formula	space group	functional	computed energy band gap [eV]
SrAgSi	I-4m2	rev-vdW-DF2	0.00